formula; case; theory; remark; result
Si(110) surface with all other sites capped by H; band of the Si-H stretch of SiH bonded to three Si (one mode per cell) at the reacting site after the step Si2H6(g) → SiH3* + SiH3* (at two bonded surface atoms (bare Si and bare Ge)), cell covering 1.3 square nanometres; DFT (PBEsol); the product may have lower forms; mean length of the stretching bonds 1.506 Å
GaN(10-10) slab with a single H adsorbed on every top-layer N and a single NH2 on every top-layer Ga; band of the symmetric Si-C stretch of CH3 bonded to Si (one mode per cell) at the reacting site after the step N-H* + SiMe3(NMe2) → N-SiMe3* + HNMe2, cell covering 1.0 square nanometres; rev-vdW-DF2; the product may have lower forms; mean length of the stretching bonds 1.888 Å
clean Pt(111); band of the symmetric Mo-Cl stretch of Cl bonded to Mo (one mode per cell) at the reacting site after the step MoO2Cl2 → MoOCl2* + O*, cell covering 1.1 square nanometres; rev-vdW-DF2; the product may have lower forms; mean length of the stretching bonds 2.280 Å
amorphous InGaZnO4 with a surface OH density of 6.9 nm⁻²; "band of the O-H stretch of OH bonded to Ga and In (mixed with the O-H stretch of OH bonded to two Zn; one mode per cell) at the reacting site after the step O-H* + O-SiH3* → (O)2SiH2* + H2 (earlier: SiH3(NiPr2) binds at O-H and loses NiPr2 as HNiPr2), cell covering 1.2 square nanometres"; rev-vdW-DF2; "one small patch, and a learned potential made the glass; the product may have lower forms"; mean length of the stretching bonds 0.976 Å
hydroxylated monoclinic HfO2(001), with 7.6 bridging OH per nm²; "band of the Hf-Cl stretch of Cl bonded to Hf (one mode per cell) at the reacting site after the step O-H* + (O)2HfCl2* → (O)3HfCl* + HCl (earlier: HfCl4 binds at O-H and loses Cl as HCl, then the grafted group loses Cl as HCl to another O-H; one surface proton had also moved), 1.1 nm² cell"; r2SCAN+rVV10; the product may have lower forms; "mean length of the stretching bonds 2.359 Å; Cartesian force constant between the bond's two atoms (along the bond) 13.7 eV/Å²; share of the named motion in the band 77 %"
hydroxylated α-cristobalite SiO2(101) (single silanols, 4.9 OH/nm²); "band of the Hf-Cl stretch of Cl bonded to Hf (mixed with the torsion of OH bonded to Si; one mode per cell) at the reacting site after the step O-HfCl3* + O → O-HfOCl2* + Cl (earlier: HfCl4 binds at O-H and loses Cl as HCl), cell covering 1.6 square nanometres"; r2SCAN+rVV10; the product may have lower forms; "mean length of the stretching bonds 2.339 Å; Cartesian force constant between the bond's two atoms (along the bond) 13.1 eV/Å²"
amorphous Si3N4 with 4.3 NH2/nm² and 4.3 NH/nm²; band of the symmetric N-H stretch of NH2 bonded to Si (2 modes per cell) at the reacting site before the step N-H* + HfCl4 → N-HfCl3* + HCl, cell covering 1.2 square nanometres; r2SCAN+rVV10; one small patch, and a learned potential made the glass; "mean length of the stretching bonds 1.013 Å; Cartesian force constant between the bond's two atoms (along the bond) 41.3 eV/Å²"
clean Ru(0001); "band of the symmetric Ru-O stretch of O bonded to three Ru (the lower in wavenumber of 2 such; one mode per cell) at the reacting site after the step RuO4 → RuO3* + O*, cell covering 1.0 square nanometres"; rev-vdW-DF2; the product may have lower forms; mean length of the stretching bonds 1.985 Å
TiN(100), clean surface; "band of the Ti-O stretch of O bonded to Mo and Ti (the lower in wavenumber of 2 such; one mode per cell) at the reacting site after the step MoO2Cl2 → MoO2Cl* + Cl*, cell covering 1.2 square nanometres"; DFT (PBEsol); the product may have lower forms; mean length of the stretching bonds 2.015 Å
clean Rh(111); "band of the antisymmetric C-H stretch of CH2 bonded to C and Zn (mixed with the antisymmetric C-H stretch of CH3 bonded to C; one mode per cell) at the reacting site after the step ZnEt2 → ZnEt* + Et*, cell covering 1.0 square nanometres"; rev-vdW-DF2; the product may have lower forms; mean length of the stretching bonds 1.103 Å
bare Co(0001); "band of the C-C stretch of CH bonded to two C (mixed with the bend of CH bonded to two C and Co; the highest in wavenumber of 4 such; 2 modes per cell) at the reacting site after the step aniline → NHPh* + H* (aniline dissociates at a bond to H), 0.8 nm² cell"; r2SCAN+rVV10; the product may have lower forms; "mean length of the stretching bonds 1.435 Å; Cartesian force constant between the bond's two atoms (along the bond) 25.5 eV/Å²; share of the named motion in the band 38 %"
AlN(10-10) slab with a single H adsorbed on every top-layer N and a single NH2 on every top-layer Al; band of the N-H stretch of NH bonded to three Al (one mode per cell) at the reacting site after the step N-H* + N-Hf(NH2)3* → (N)2Hf(NH2)2* + NH3 (earlier: HfCl4 binds at N-H and loses Cl as HCl, then NH3 replaces the grafted group's Cl with NH2, releasing HCl (three times)), cell covering 0.9 square nanometres; rev-vdW-DF2; the product may have lower forms; mean length of the stretching bonds 1.035 Å
adsorbate-free Si0.5Ge0.5(001)-2×1; "band of the Si-Si stretch of SiH3 bonded to Si (mixed with the motion of the slab's own bonds; one mode per cell) at the reacting site after the step Si2H6(g) → Si2H5* + H* (at the two atoms of one dimer (bare Si and bare Si)), cell covering 2.5 square nanometres"; r2SCAN+rVV10; the product may have lower forms; "mean length of the stretching bonds 2.336 Å; Cartesian force constant between the bond's two atoms (along the bond) 9.5 eV/Å²; share of the named motion in the band 51 %"
Ge(100)-(2×1) surface made up of H–Ge–Ge–SH dimers with all SH groups on one side of the row; band of the Ge-H stretch of GeH bonded to three Ge (4 modes per cell) at the reacting site before the step S-H* + HfCl4 → S-HfCl3* + HCl, cell covering 1.3 square nanometres; DFT (PBEsol); -; mean length of the stretching bonds 1.547 Å
hydroxylated α-Al2O3(0001) with a bridging OH density of 15.3 nm⁻²; "band of the antisymmetric Hf-O stretch of O bonded to two Al and Hf (mixed with the bend of OH bonded to two Al; skeletal bend at Al bonded to six O; the lower in wavenumber of 2 such; one mode per cell) at the reacting site after the step O-H* + (O)2HfCl2* → (O)3HfCl* + HCl (earlier: HfCl4 binds at O-H and loses Cl as HCl, then the grafted group loses Cl as HCl to another O-H), cell covering 1.4 square nanometres"; DFT (PBEsol); the product may have lower forms; mean length of the stretching bonds 1.923 Å
bare (010) facet of β-phase Ga2O3; "band of the C-H stretch of CH3 bonded to Si (mixed with the antisymmetric C-H stretch of CH3 bonded to N; one mode per cell) at the reacting site after the step SiMe3(NMe2) → SiMe3* + NMe2*, cell covering 1.4 square nanometres"; rev-vdW-DF2; the product may have lower forms; mean length of the stretching bonds 1.105 Å